Computed values

BEEF-vdW on rev-vdW-DF2 geometries predicts that an ordered monolayer of the phosphonic acid C6H7O3P (R-PO(OH)2 → RPO3H* + ½ H2, R = phenyl) on clean Cu(110) single-crystal surface (areal density 3.72 nm⁻², 1-molecule supercell) (remark: this kind of calculation missed its lab check; such changes were mostly too negative; a thicker slab binds a little more weakly) has a work function shift relative to the uncoated surface of -0.91 eV.

r²SCAN+rVV10 on rev-vdW-DF2 geometries gives an ordered monolayer of the thiol C6HF5S (R-SH → RS* + H*, R = pentafluorophenyl, H* on a surface anion) on bare rutile SnO2(110) (3.11 molecules per nm², 2 per cell) (remark: this kind of calculation missed its lab check; sensitive to the slab's thickness; such changes were mostly too negative) a work function change upon coating (vacuum level shift, no band bending) of -0.18 eV.

BEEF-vdW on rev-vdW-DF2 geometries gives an ordered monolayer of the alkyne C20H38 (R-C≡CH → RCC* + ½ H2, R = octadecyl) on bare TiN(100) (3.2 molecules per nm², 2 per cell) (remark: this kind of calculation missed its lab check; such changes were mostly too negative) a work function shift relative to the uncoated surface of 0.83 eV.

rev-vdW-DF2 gives an ordered monolayer of the carboxylic acid C9H18O2 (R-COOH → RCOO* + H*, R = octyl, H* on a surface anion) on bare tetragonal SrTiO3(001), TiO2-ended (areal density 4.95 nm⁻², 3-molecule supercell) (remark: this kind of calculation missed its lab check; such changes were mostly too negative) a work function change upon coating (vacuum level shift, no band bending) of -0.76 eV.

optB88-vdW on rev-vdW-DF2 geometries gives an ordered monolayer of the alkyne C12H5F17 (R-C≡CH → RCC* + ½ H2, R = 1H,1H,2H,2H-perfluorodecyl) on bare Rh(111) (2.3 molecules per nm², 1 per cell) (remark: this kind of calculation missed its lab check; such changes were mostly too negative; noisy by about 0.05 eV) a work function shift relative to the uncoated surface of -0.02 eV.

r²SCAN+rVV10 on rev-vdW-DF2 geometries gives an ordered monolayer of the alkyne C8H6 (R-C≡CH → RCC* + ½ H2, R = phenyl) on clean Au(111) single-crystal surface (areal density 3.43 nm⁻², 1-molecule supercell) (remark: this kind of calculation missed its lab check; such changes were mostly too negative; without the herringbone reconstruction) a work function shift relative to the uncoated surface of -1.81 eV.

BEEF-vdW on rev-vdW-DF2 geometries gives an ordered monolayer of the alcohol C12H26O (R-OH → RO* + ½ H2, R = dodecyl) on bare Ag(111) (3.97 molecules per nm², 2 per cell) (remark: this kind of calculation missed its lab check; such changes were mostly too negative) a work function shift relative to the uncoated surface of -0.67 eV.

rev-vdW-DF2 predicts that an ordered monolayer of the amine C4H11N (R-NH2 → RNH2*, R = butyl) on clean Ta(110) single-crystal surface (areal density 4.35 nm⁻², 1-molecule supercell) (remark: this kind of calculation missed its lab check; such changes were mostly too negative) has a work function shift relative to the uncoated surface of -2.76 eV.

optB88-vdW on rev-vdW-DF2 geometries predicts that an ordered monolayer of the amine C4H11N (R-NH2 → RNH2*, R = butyl) on clean Ti(0001) single-crystal surface (areal density 3.85 nm⁻², 2-molecule supercell) (remark: this kind of calculation missed its lab check; r2SCAN+rVV10's magnetism here may be an artefact; such changes were mostly too negative; noisy by about 0.05 eV; without spin, though the layer may be magnetic) has a work function shift relative to the uncoated surface of -2.42 eV.

rev-vdW-DF2 gives an ordered monolayer of the carboxylic acid C13H26O2 (R-COOH → RCOO* + ½ H2, R = dodecyl) on clean NiAl(110) surface (areal density 4.33 nm⁻², 1-molecule supercell) (remark: this kind of calculation missed its lab check; such changes were mostly too negative) a work function shift relative to the uncoated surface of -1.82 eV.

r²SCAN+rVV10 on rev-vdW-DF2 geometries predicts that an ordered monolayer of the amine C18H39N (R-NH2 → RNH2*, R = octadecyl) on uncovered (101̄0) surface of hexagonal wurtzite-type ZnO (areal density 2.98 nm⁻², 1-molecule supercell) (remark: this kind of calculation missed its lab check; such changes were mostly too negative) has a work function change upon coating (vacuum level shift, no band bending) of -2.03 eV.